formula; space group; system; theory; remark; substitution energy [eV]
Pt9Ti2Zr; P4/mmm, tetragonal; Ta(Ti), 1 in 4; DFT-r2SCAN; -; 1.2
chalcopyrite ZnSnAs2; I-42d; Co substituting for Sn, 1 in 10; DFT-PBEsol; -; 1.4
Cu2In2S5Zn; P1, triclinic; Tl(In) (site 1 of 2), 1 in 8; TM; doubtful: it includes the strain energy of another functional's geometry; 1.2
Ge3Ti4V; C2/c, monoclinic; W(V), 1 in 4; r2SCAN+rVV10; -; 0.5
YOCl; R-3m; Te substituting for Cl, 1 in 8; HSE06+D3(BJ); doubtful: it includes the strain energy of another functional's geometry; 4.1
pyrite iridium oxide; -; Ge(O), 1 in 32; MACE-MPA-0 (machine-learned potential); -; 3.7
Ca3Mg7Ag4; C2/m; Zn substituting for Mg (site 4 of 4), 1 in 21; r2SCAN+rVV10; -; 0.0
Cu2In3; P-3m1, trigonal; Sn(In) (11-fold site), 1 in 18; DFT-HSE06; doubtful: it includes the strain energy of another functional's geometry; 0.2